Calculated properties

Calculations on oxygen vacancy near the a-Al2O3/a-In3GaZn2O8 interface (in the amorphous Al2O3, 5.2 Å away from interface 1) with TASK (remark: one site in one model; one charge is only metastable; the defect moves or rebonds away from this site; a lower state of another sort isn't counted; a lower structure may be missing; the same calculation in HSE06 missed its lab check) yield a thermodynamic charge-state transition energy (+2/+1) measured from the valence band top of amorphous In3GaZn2O8 of 3.42 eV and a thermodynamic charge-state transition energy (+2/0) measured from the valence band top of amorphous In3GaZn2O8 of 3.01 eV.
Calculations on Si_Hf point defect close to the interface of amorphous HfO2 on amorphous In3GaZn2O8 (0.2 Å from interface 1 in a-In3GaZn2O8, coordinated by 6 O) with TASK (remark: one site in one model; a metastable level in HSE06; the glass itself may hold the carrier; involves a charge at which the stack's own anions bond to each other; not converged with the cell's size; the same calculation in HSE06 missed its lab check) yield a thermodynamic charge-state transition energy (+2/+1) measured from the valence band top of amorphous In3GaZn2O8 of 0.44 eV.